First-principles data

Crystal; Space group; Theory; Colour CIELAB (L*); Colour CIELAB (a*); Colour CIELAB (b*); Colour CIELAB (C*)
PuB2C; R-3m; r²SCAN; 72; -1; 3; 3